Computed values

With HISS, we obtain for VZnHgGa in I4/mmm (remark: doubtful: it includes the strain energy of another functional's geometry) an energy relative to the Pmmm order of 17.16 meV/atom.
Calculations on MgCdB4 in Cm with BLYP (remark: doubtful: it includes the strain energy of another functional's geometry) yield an energy relative to the Pmmm order of -4.798 meV/atom.
With vdW-DF-cx, we obtain for MgHfZnCd in Cm (remark: doubtful: it includes the strain energy of another functional's geometry) an energy relative to the Pmmm order of -11.31 meV/atom.
Calculations on Pb4SSeTe2 in C2 with PET-OMAD-S (machine-learned potential) (remark: doubtful: the cells may differ in a second way, such as a distortion that only some of them made, so their differences needn't come from the stated change) yield an energy relative to the Pmmm order of -22.56 meV/atom.
Calculations on Ba2AgAuIn in Pmmn with SCAN+rVV10 (remark: doubtful: it includes the strain energy of another functional's geometry) yield an energy relative to the Pmmm order of -5.954 meV/atom.
Calculations on Y2ScInN4 in C2 with SCAN0 (remark: doubtful: it includes the strain energy of another functional's geometry) yield an energy relative to the Pmmm order of -20.21 meV/atom.
Calculations on FePd2PtNi4 in P2/m with BEEF-vdW (remark: doubtful: it includes the strain energy of another functional's geometry) yield an energy relative to the Pmmm order of 2.785 meV/atom.
Calculations on Ni2MnFe in P4/mmm with DFT (r2SCAN) (remark: doubtful: it includes the strain energy of another functional's geometry) yield an energy relative to the Pmmm order of 41.70 meV/atom.